Simulation summary

Within rev-vdW-DF2, the reaction AlBr* → Al* + Br* on Al-terminated γ-TiAl(110) is found to have an Al-Br bond length in the transition state (breaking bond) of 3.62 angstrom, an absolute value of the transition-state imaginary frequency, frozen slab of 34 cm⁻¹, a net Bader charge on the adsorbate in the activated complex of -1.04 e and a zero-point vibrational energy correction to the forward reaction barrier of -0.02 eV.